Calculated properties

Task: estimate the r2SCAN with HSE06 band edges result for a N-on-B antisite (N<sub>B</sub>) in Sr<sub>2</sub>BN<sub>2</sub>F (Pnma, #62) (remark: further charges may be stable).
Answer: transition level above valence band (+2/0) 1.30 eV and transition level below conduction band (+2/0) 2.44 eV

Q: What does r2SCAN+SOC give for Y<sub>2</sub>CoRuZn (Imm2, #44)?
A: The orbital moments (spins along a, Y) is 0.002 μB, the orbital moments (spins along a, Ru) is 0.027 μB, the orbital moments (spins along b, Y) is -0.003 μB and the orbital moments (spins along b, Ru) is 0.027 μB.

Task: estimate the r2SCAN result for IrAuIn<sub>3</sub> (P2, #3).
Answer: quadrupole coupling size (Au) 380 MHz and highest NQR line (Au) 196 MHz

Task: estimate the r2SCAN result for Ba<sub>2</sub>MgZn<sub>4</sub>Ga<sub>3</sub> (P-4m2, #115).
Answer: field gradient Vzz (Ba) 3.76 ×10²¹ V/m², field gradient's asymmetry (Ba) 0.29, quadrupole coupling size (Ba) 21.5 MHz, highest NQR line (Ba) 10.9 MHz, field gradient Vzz (Mg) 0.26 ×10²¹ V/m² and field gradient's asymmetry (Mg) 0.00

Task: estimate the r2SCAN+SOC result for Ti<sub>3</sub>CoPd<sub>2</sub> (P4/mmm, #123).
Answer: magnetic anisotropy constant -0.17 MJ/m³ and magnetic anisotropy energy -0.046 meV per magnetic atom

Task: estimate the r2SCAN result for SrPt<sub>2</sub>Au<sub>10</sub> (Fmmm, #69).
Answer: field gradient Vzz (Pt) -17.8 ×10²¹ V/m² and field gradient's asymmetry (Pt) 0.34

Task: estimate the HSE06 result for Si on the O site (Si<sub>O</sub>) in B-Ta<sub>2</sub>O<sub>5</sub> (C2/c, #15) (Wyckoff position 4e at (0, 0.1, 0.25)).
Answer: transition level above valence band (+4/+3) 3.79 eV, transition level below conduction band (+4/+3) 0.91 eV, transition level above valence band (+3/+2) 3.81 eV and transition level below conduction band (+3/+2) 0.89 eV

Q: What does r2SCAN give for an a-Al<sub>0.9</sub>B<sub>0.1</sub>O<sub>1.5</sub>/GaN gate stack (remark: a learned potential made the glass)?
A: The insulator density is 2.873 g/cm³ and the insulator's optical permittivity is 2.635.

Q: What does r2SCAN+SOC give for CB electrons in Ba<sub>3</sub>SrSn<sub>2</sub> (Ibam, #72) (remark: The undoped crystal's own electrons and holes change the coefficient by 10 μV/K or more up to 10¹⁸ per cm³ at 300 K, up to 10¹⁹ at 600 K and up to 10²⁰ at 900 K, and the second set's often at heavier doping and lower temperature too. Those values, of which some even have their sign reversed, hang on the gap, and on giving electrons and holes the same relaxation time. r2SCAN usually makes a gap too narrow)?
A: The Seebeck coefficient at 300 K (doping 1e+21 per cm³) is -74 μV/K.

Q: What does HSE06 give for a Ga vacancy defect (v<sub>Ga</sub>) in CuZnGaSe<sub>3</sub> (Cm, #8) (remark: further charges may be stable)?
A: The transition level above valence band (-2/-3) is 1.01 eV and the transition level below conduction band (-2/-3) is 0.19 eV.

Q: What does r2SCAN+rVV10 and r2SCAN give for CdI2-type MgI<sub>2</sub>?
A: The hole polaron mass is 2.0 m_e.

Task: estimate the r2SCAN result for Mg6AuGa (I4/mmm).
Answer: field gradient Vzz (Au) -5.44 ×10²¹ V/m², field gradient's asymmetry (Au) 0.00, quadrupole coupling size (Au) 71.9 MHz and highest NQR line (Au) 36.0 MHz

Task: estimate the r2SCAN with HSE06 band edges result for a Ti-on-La antisite (Ti<sub>La</sub>) in La<sub>2</sub>Ti<sub>2</sub>SiO<sub>9</sub> (C2/m, #12) (Wyckoff position 4i (0.11, 0, 0.69), at the chemical potential limit that most favours the defect) (remark: further charges may be stable).
Answer: formation energy with Fermi level at valence band top (charge +1) -2.35 eV

Task: estimate the r2SCAN with HSE06 band edges result for N vacancy in Ca2NbN3 (C2/c) (site 8f at 0.14 0.44 0.06, in the growth that favours it most) (remark: further charges may be stable).
Answer: formation energy with Fermi level at valence band top (charge +3) -2.89 eV and formation energy with Fermi level at valence band top (charge +2) -2.35 eV

Q: What does HSE06+SOC give for BeAs<sub>2</sub> (P2<sub>1</sub>/c, #14)?
A: The undoped Seebeck coefficient with scattering by density of states (600 K) is 498 μV/K.

Task: estimate the r2SCAN result for Ba<sub>2</sub>Pd<sub>4</sub>PtSb<sub>3</sub> (P-4m2, #115).
Answer: field gradient Vzz (Pt) 7.09 ×10²¹ V/m² and field gradient's asymmetry (Pt) 0.00